{"formula": "TiSn7O16", "sg": "C2", "xc": "r²SCAN", "energy of mixing from TiO2 and SnO2 in the Pbcn structure [meV/atom]": 8.457}